[DD-r²SCAN] zinc-blende AsGa (F4̄3m, cubic), Re(Ga) defect, ground-state structure at each charge state q: elastic dipole P at charge +1, Fermi level at the valence band maximum, with P_ij = P δ_ij (positive for expansion of the host) = 0.8 eV
[DFT (r2SCAN)] zinc-blende CdTe (F-43m), Na on Cd's site, in its lowest form at each charge (remark: not checked against measurements): elastic dipole P at charge -1, Fermi level at the valence band maximum, with P_ij = P δ_ij (positive for expansion of the host) = 1.8 eV
[hybrid DFT (HSE06)] diamond-cubic Ge (Fd-3m), Au on Ge's site, in its lowest form at each charge (remark: the spin is unsure): diagonal component of the isotropic elastic dipole tensor, P_11 = P_22 = P_33 (charge state 0, positive for lattice expansion) = 2.2 eV
[DFT-PBEsol] bcc Fe (Im3̄m, cubic), Pd(Fe) defect (remark: the same calculation in RPBE missed its lab check): diagonal component of the isotropic elastic dipole tensor, P_11 = P_22 = P_33 (positive for lattice expansion) = 9.0 eV
[DFT (r2SCAN)] cubic SZn, Pb(Zn) defect, ground-state structure at each charge state q (remark: not checked against measurements): elastic dipole P at charge +2, Fermi level at the valence band maximum, with P_ij = P δ_ij (positive for expansion of the host) = 11.6 eV
[hybrid DFT (HSE06)] zinc-blende InP, Nb(In) defect, ground-state structure at each charge state q: diagonal component of the isotropic elastic dipole tensor, P_11 = P_22 = P_33 (charge state 0, positive for lattice expansion) = -1.5 eV
[DD-r²SCAN] zinc-blende AlAs, Sc(Al) defect, ground-state structure at each charge state q (remark: not checked against measurements): diagonal component of the isotropic elastic dipole tensor, P_11 = P_22 = P_33 (charge state 0, positive for lattice expansion) = 5.3 eV